Calculated properties

1. second intermediate in the aqueous cleavage of the Ga-O bond of Ga(OH)F(H2O)-OGa(OH)2(H2O) (a cluster model of Ga2O3) by H2O2 (keeping its O-O bond), 3 further explicit waters, etchant at 1 mol/L, a path on which the metal first binds the new group; at this point: with the bond whole and a new group other than water on the metal: B3LYP-D4/C-PCM r(Ga–O_leaving) 1.976 Å